Computed values

Calculations on Sc6Fe2Tl in Immm with r2SCAN yield an average screening contribution to the Sc 2p3/2 shift of -0.10 eV.
Calculations on Sc6RuTe2 in P-62m with r2SCAN yield an average screening contribution to the Sc 2p3/2 shift of -0.02 eV.